Simulation summary

compound, symmetry, system, method, remark, result
BiPdCe, No. 194, -, PBEsol, without LO-TO splitting, highest zone-center phonon frequency 166 cm⁻¹
PdSrF6, No. 166, -, r2SCAN, -, volume 13.1 Å³ per atom
Mo2NbC2, No. 166, -, PET-OMAD-S (machine-learned potential), -, elastic constant C44 25.39 GPa; Poisson's ratio (Hill average) 0.389; longitudinal speed of sound in a polycrystal 6.308 km/s; transverse speed of sound in a polycrystal 2.694 km/s; elastic Debye temperature 398.4 K
CoGa2Se4, I-42m, +0.75% biaxial strain in the (001) plane, PBEsol, -, volume 23.0 Å³ per atom